Ca2HgO3 in R-3m was studied in r²SCAN+D3(BJ)-ATM, where its formation energy equals -2.38 eV/atom.
Within LDA, rhombohedral Li$_{2}$NbAsO$_{6}$ in R$\bar{3}$ (remark: doubtful: it includes the strain energy of another functional's geometry) is found to have a formation energy of -2.41 eV/atom.
Within mBEEF, orthorhombic Ca$_{2}$GaSi$_{3}$ in Pmm2 is found to have a formation energy of -0.34 eV/atom.
KNaAsH in P3m1 was studied in r²SCAN+D3(BJ)-ATM, where its formation energy equals -0.45 eV/atom.
Within MS1, rhombohedral AuRhTe$_{2}$ in R$\bar{3}$m is found to have a formation energy of -0.33 eV/atom.
cubic Ba$_{2}$TaNbO$_{6}$ in Fm$\bar{3}$m was studied in LDA, where its formation energy equals -3.30 eV/atom.
monoclinic RbNaZnO$_{2}$ in C2/c was studied in GGA-PBEsol, where its formation energy equals -1.37 eV/atom.
Within PET-OMat-S (machine-learned potential), YPdAs in P-6m2 is found to have a formation energy of -1.15 eV/atom.
monoclinic Ag$_{2}$P$_{2}$O$_{7}$ in C2/m was studied in r²SCAN, where its formation energy equals -1.55 eV/atom.
Ta2Ti5 in I4/mmm was studied in r²SCAN, where its formation energy equals 0.10 eV/atom.
Within r²SCAN+D3(BJ)+SOC, rhombohedral InGa$_{3}$AlP$_{5}$ in R3m is found to have a formation energy of -0.51 eV/atom.
trigonal Ti$_{2}$Ru in P$\bar{3}$m1 was studied in MS-B86bl (remark: doubtful: it includes the strain energy of another functional's geometry), where its formation energy equals -0.51 eV/atom.
trigonal Ag$_{3}$Te$_{2}$ in P$\bar{3}$m1 was studied in PBEsol+D3(BJ), where its formation energy equals 0.04 eV/atom.
tetragonal MoVIr$_{2}$ in P4/mmm was studied in optB88-vdW, where its formation energy equals -0.39 eV/atom.
rhombohedral Pb$_{6}$SnTe$_{7}$ in R$\bar{3}$m was studied in GGA-PBEsol, where its formation energy equals -0.36 eV/atom.
Within r²SCAN+SOC, trigonal Sr$_{3}$Hg$_{2}$Mg$_{2}$P$_{4}$ in P$\bar{3}$m1 is found to have a formation energy of -0.89 eV/atom.